Computed values

## Ga3SbAs2 (space group No. 119)
PBE+D3 results
V/N: 25.5 Å^3/atom